- AgLaSeTe(11-20) (space group R-3m), 7.1-Å-thick slab: HISS calculated E_g^dir 2.305 eV
- Fe9Y2La (space group R-3m): r²SCAN net magnetic moment μ 1.62 μB/atom
- NbCl2I2 (space group Immm), neutral I vacancy (site 2 of 2), 40-atom cell, from the pure elements: GGA-PBEsol (remark: doubtful: it includes the strain energy of another functional's geometry) ΔE_f 2.03 eV
- NbV3Ir4 (space group I4/mmm): BEEF-vdW (remark: doubtful: it includes the strain energy of another functional's geometry) ΔH_mix relative to NbIr (P4/mmm) and VIr (P4/mmm) 25.01 meV atom⁻¹
- WTiTaZrC4 (space group Cm): PET-OMat-S (machine-learned potential) speed of sound (shear waves, polycrystal) 4.170 km s⁻¹, Debye temperature Θ_D from the average sound velocity 615.7 K
- foordite (Nb2SnO6), (001) facet, 8.3-Å-thick slab: PET-OMAD-S (machine-learned potential) surface energy σ 0.73 J m-2
- VPt3 (space group Pm-3m), Sc substituting for Pt, 1 in 24: r²SCAN electronic density of states near the Fermi level (within about 0.4 eV) 0.823 states/eV per atom, spin polarisation near the Fermi level 69.12 %, net magnetic moment of the simulation cell (spin only) 12.61 Bohr magnetons, largest local magnetic moment (spin contribution) 1.769 Bohr magnetons
- FePt4Pd (space group P4/mmm): vdW-DF2 calculated E_gap 0.00 eV
- Mo2ZrN3 (space group P6_3/mcm), Ru replacing Mo (Ru_Mo), on 1 of 12 sublattice sites: mBEEF electronic density of states near the Fermi level (within about 0.4 eV) 0.457 states/eV per atom
- AlInAg2Pd2Zr2 (space group P-4m2), neutral In-on-Pd antisite defect (In_Pd), 32-atom cell, chemical potentials of the pure elements: WC (remark: doubtful: it includes the strain energy of another functional's geometry) ΔE_f 1.58 eV
- MgCdHgS3 (space group Imm2), (010) surface, 6.2 Å film: MS-PBEl EA 3.81 eV
- Ge7Si5 (space group Pm), neutral Ge monovacancy (V_Ge) (site 5 of 7), 24-atom simulation cell: GFN1-xTB (tight binding) calculated HOMO-LUMO gap 0.000 eV
- Zr4AsSe5 (space group C2/m): HSE electronic density of states near the Fermi level (within about 0.4 eV) 0.309 states/eV per atom
- V3BaO8 (space group P2_1/m), Ru replacing vanadium (Ru_V) (site 2 of 3), on 1 of 12 sublattice sites: r²SCAN net magnetic moment of the simulation cell (spin only) 3 Bohr magnetons
- Hf2Ni3Cu4 (space group C2/m): r²SCAN minimum interatomic distance 2.360 angstrom
- FrK2AgAu2Bi2 (space group C2/m): PET-MAD-S 1.6 (machine-learned potential) E_f -0.42 eV atom⁻¹